Task: estimate the PBEsol+D3 result for S (space group Cmme).
Answer: me* 0.31 mₑ

Q: What does rev-vdW-DF2 give for LiMgPdSn (space group P4/nmm)?
A: The mean density of states in a window of roughly ±0.4 eV centred on EF is 0.285 states/eV per atom.

Task: estimate the r2SCAN meta-GGA result for VSn2 (space group Fddd).
Answer: E_f -0.02 eV/atom

Q: What does vdW-DF3-opt2 give for TaMoN (space group P4/nmm)?
A: The mean density of states in a window of roughly ±0.2 eV centred on EF is 0.270 states/eV per atom.

Q: What does rSCAN give for Rb2SI4 (space group I4/mmm) (remark: doubtful)?
A: The orientationally averaged effective hole mass (harmonic average) is 3.995 mₑ.

Q: What does rev-vdW-DF2 give for W3S2Te4 (space group P3m1)?
A: The mean atomic volume is 23.4 Å3/atom.

Task: estimate the GGA-PBEsol result for BaAu5Zn (space group I-4m2).
Answer: mean density of states in a window of roughly ±0.2 eV centred on EF 0.404 states/eV per atom

Task: estimate the PET-OMat-S (machine-learned potential) result for MnFeIr2Co2Ga2 (space group P-4m2).
Answer: minimum optical phonon frequency ω_min at the Γ point (imaginary modes negative) 81.24 cm^-1

Task: estimate the rev-vdW-DF2 result for MgCdSn4O6 (space group Pm) (under biaxial strain of +1% in the (001) plane).
Answer: mean atomic volume 18.2 Å3/atom

Task: estimate the r2SCAN+D3(BJ) result for Sn2PtS3Se3 (space group P3m1) (-1.6% biaxial strain in the (0001) plane).
Answer: strain energy 6.356 meV per atom and mean in-plane stress σ∥ (positive = tensile) -2.781 GPa

Task: estimate the r2SCAN meta-GGA result for Sc2Ir3PdSi4 (space group P-4m2) (on the lattice of La2Ir3PdSi4).
Answer: mean density of states in a window of roughly ±0.2 eV centred on EF 0.508 states/eV per atom, shear modulus (VRH average) 27.20 GPa, Hill Young's modulus EH 74.74 GPa, C11 148.1 GPa, C12 47.01 GPa and C13 87.08 GPa

Task: estimate the DFT-LDA result for B19 TiPd (space group Pmma).
Answer: mean density of states in a window of roughly ±0.2 eV centred on EF 1.233 states/eV per atom and average vF 2.849 10⁵ m/s

Task: estimate the revTPSS result for Ti2MoPt (space group P4/mmm).
Answer: mean atomic volume 15.4 Å3/atom

Task: estimate the rVV10 result for CFN (space group I4mm).
Answer: C11 10.59 GPa, C12 10.39 GPa, C13 2.92 GPa, C33 33.35 GPa and C44 0.19 GPa

Task: estimate the r2SCAN meta-GGA result for BaTeBr6 (space group C2/m).
Answer: me* 0.33 mₑ

Q: What does GGA-PBEsol give for Mg3Y3PtCu2 (space group P-62m) (at 2 GPa)?
A: The mean density of states in a window of roughly ±0.2 eV centred on EF is 0.987 states/eV per atom.